1. a-HfO2 (6.7 OH/nm²), surface Hf atom (bonded to 6 O, and to F of the adsorbate; 1.4 Å below the adsorbate-free surface's top heavy atom) beside intact adsorbed hexafluoroacetylacetone (enol), surface concentration Γ = 0.84 nm⁻²: r2SCAN ΔSCF on r2SCAN+rVV10 geometries (remark: its lab check passed, but had no case like this; one small patch, and a learned potential made the glass; at best metastable, as a reacted form is lower; a bond of the surface opens; less sure for a transition metal in a compound) core-level Hf 4f7/2 binding-energy shift (relative to the substrate's own line) 0.91 eV, initial-state part of the Hf 4f7/2 shift (relative to the substrate's own line) 0.57 eV, final-state (screening) part of the Hf 4f7/2 shift (relative to the substrate's own line) 0.34 eV